Simulation summary

AlGa2BN4 [Amm2]
functional: PBE
remark: doubtful: the cell and its end members may not have kept one structure
energy relative to the composition-weighted average of AlB3N4 and AlGa3N4 in their Amm2 forms: 145.2 meV per atom

SnPt2S2Se4 [C2], freestanding sheet, 2-layer stack
functional: r²SCAN+D3(BJ)
CBM depth below vacuum: 4.54 eV